{"compound": "Si–Si bond cleavage in the silicon cluster model SiH₂F-SiH₃ by HF₂⁻ in the presence of NH₄⁺ in aqueous solution", "system": "with 3 extra water molecules treated explicitly, 1 mol L⁻¹ preassembled etchant, via an associative pathway", "method": "B3LYP-D4/C-PCM", "remark": "this method missed its lab check", "increase in Gibbs energy at 25 °C across the pair of points setting the barrier in ωB97M-V [kJ mol⁻¹]": 96.4}
{"compound": "Ge–H bond of GeH(SiH₃)₂–H, a SiGe cluster model, cleaved by water with H₃PO₄ assisting, in water", "system": "direct reaction in 1 M etchant without forming an adduct, 3 extra explicit solvent waters", "method": "B3LYP-D4/C-PCM", "remark": "this method missed its lab check; ωB97M-V's barriers for Ge and SiGe are far above those from measured etch rates", "increase in Gibbs energy at 25 °C across the pair of points setting the barrier in ωB97M-V [kJ mol⁻¹]": 144.1}
{"compound": "Si-H bond cleavage of cluster SiH₂(CH₃)-H (H-rich SiC or SiCO model) by HF₂⁻(aq)", "system": "3 extra explicit H2O, [etchant] = 1 M, associative pathway", "method": "B3LYP-D4/C-PCM", "remark": "this method missed its lab check", "increase in Gibbs energy at 25 °C across the pair of points setting the barrier in ωB97M-V [kJ mol⁻¹]": 90.8}
{"compound": "B–O bond scission by F⁻(aq) in the BF₂–OSi(OH)₃ cluster model of borosilicate glass", "system": "3 extra explicit H2O, [etchant] = 1 M, associative pathway", "method": "B3LYP-D4/C-PCM", "remark": "this method missed its lab check; the vibrations don't confirm a saddle", "increase in Gibbs energy at 25 °C across the pair of points setting the barrier in ωB97M-V [kJ mol⁻¹]": 90.6}
{"compound": "aqueous HF plus HCl cleavage of the Si-O bond at Si(OH)₂-O in the strained SiO₂ ring model Si(OH)₂O(SiH₂O)₂", "system": "with 3 extra water molecules treated explicitly, 1 mol L⁻¹ preassembled etchant, via an associative pathway", "method": "B3LYP-D4/C-PCM", "remark": "this method missed its lab check", "increase in Gibbs energy at 25 °C across the pair of points setting the barrier in ωB97M-V [kJ mol⁻¹]": 60.8}
{"compound": "the aqueous cleavage of the Zr-O bond of Zr(OH)3-OSi(OH)3 (a cluster model of a silicate of Zr) by H2O2 (keeping its O-O bond)", "system": "3 further explicit waters, etchant at 1 mol/L, a path on which the metal first binds the new group", "method": "B3LYP-D4/C-PCM", "remark": "this method missed its lab check; the metal has fewer neighbors than in many solids, so may react far more easily than its film; the metal may hold too few waters; ωB97M-V's barriers on metals are below measured ones; forms with a further bridge, which can be much lower, were left out", "increase in Gibbs energy at 25 °C across the pair of points setting the barrier in ωB97M-V [kJ mol⁻¹]": 40.8}
{"compound": "wet-etch step in which aqueous OH⁻ breaks the Al-Sb bond of the AlSb cluster model AlCl₂(H₂O)-SbH₂", "system": "3 additional explicit water molecules, 1 M etchant, hydrolysis", "method": "B3LYP-D4/C-PCM", "remark": "this method missed its lab check; the metal has fewer neighbors than in many solids, so may react far more easily than its film; the metal may hold too few waters; ωB97M-V's barriers on metals are below measured ones", "increase in Gibbs energy at 25 °C across the pair of points setting the barrier in ωB97M-V [kJ mol⁻¹]": 34.5}
{"compound": "Si-N bond breaking in silicon nitride (modeled by the cluster Si(NH₂)F₂-N(SiH₃)₂) by an aqueous F⁻/NH₄⁺ etchant", "system": "with 3 extra water molecules treated explicitly, 1 mol L⁻¹ preassembled etchant, via an associative pathway", "method": "B3LYP-D4/C-PCM", "remark": "this method missed its lab check; probably overstates the barrier, as another protonated group would leave first; counts from a minimum that may not be reached; ωB97M-V's Si-N barriers are far below those from measured etch rates", "increase in Gibbs energy at 25 °C across the pair of points setting the barrier in ωB97M-V [kJ mol⁻¹]": 39.1}
{"compound": "aqueous-phase Hf–O bond scission by HF + H₃O⁺ in the HfO₂ model cluster Hf(OH)F₂-OHf(OH)₃", "system": "microsolvated by 3 additional H2O, c(preassociated etchant) = 1 mol/L, entering ligand first adds to the metal center", "method": "B3LYP-D4/C-PCM", "remark": "this method missed its lab check; the metal has fewer neighbors than in many solids, so may react far more easily than its film; the metal may hold too few waters; ωB97M-V's barriers on metals are below measured ones; forms with a further bridge, which can be much lower, were left out", "increase in Gibbs energy at 25 °C across the pair of points setting the barrier in ωB97M-V [kJ mol⁻¹]": 63.0}
{"compound": "aqueous Si–N bond cleavage in Si(NHSiH₃)₂F-NHSiH₃ (Si3N4 cluster model) by H2O with the assistance of H₃PO₄", "system": "3 extra explicit H2O, [etchant] = 1 M, associative pathway", "method": "B3LYP-D4/C-PCM", "remark": "this method missed its lab check; ωB97M-V's Si-N barriers are far below those from measured etch rates", "increase in Gibbs energy at 25 °C across the pair of points setting the barrier in ωB97M-V [kJ mol⁻¹]": 44.4}
{"compound": "the aqueous cleavage of the Hf-O bond of Hf(OH)F2-OHf(OH)3 (a cluster model of HfO2) by F⁻", "system": "3 further explicit waters, etchant at 1 mol/L, a path on which the metal first binds the new group", "method": "B3LYP-D4/C-PCM", "remark": "this method missed its lab check; the metal has fewer neighbors than in many solids, so may react far more easily than its film; the metal may hold too few waters; ωB97M-V's barriers on metals are below measured ones; forms with a further bridge, which can be much lower, were left out", "increase in Gibbs energy at 25 °C across the pair of points setting the barrier in ωB97M-V [kJ mol⁻¹]": 67.1}
{"compound": "rupture of the Si–N linkage of SiF₃–NHSi(NH₂)₃ (a molecular model of silicon nitride) on reaction with the F⁻ ion in water", "system": "3 extra explicit H2O, [etchant] = 1 M, associative pathway", "method": "B3LYP-D4/C-PCM", "remark": "this method missed its lab check; ωB97M-V's Si-N barriers are far below those from measured etch rates", "increase in Gibbs energy at 25 °C across the pair of points setting the barrier in ωB97M-V [kJ mol⁻¹]": 37.8}
{"compound": "Ta-O hydrolysis step in acidic wet etching of Ta₂O₅ (modeled by the TaO(OH)₂-OTaO(OH)₂ cluster) with aqueous H₃O⁺", "system": "4 additional explicit water molecules, 1 M etchant, hydrolysis", "method": "B3LYP-D4/C-PCM", "remark": "this method missed its lab check; the metal has fewer neighbors than in many solids, so may react far more easily than its film; the metal may hold too few waters; ωB97M-V's barriers on metals are below measured ones; forms with a further bridge, which can be much lower, were left out", "increase in Gibbs energy at 25 °C across the pair of points setting the barrier in ωB97M-V [kJ mol⁻¹]": 58.0}